DFT (r2SCAN) run on B-Ta2O5 (C2/c), -2% biaxial strain in the (100) plane finished: calculated energy gap = 3.54 eV; vs measured: unstrained Ta2O5 (phase not stated): band gap = 4.0 eV (approximate)
DFT (PBEsol) run on Mn2Co2Al7 (C2/m), biaxial ε_∥ = -2%, (001) plane finished: strain energy = 9.461 meV/atom, average in-plane normal stress (+ tensile, − compressive) = -5.890 GPa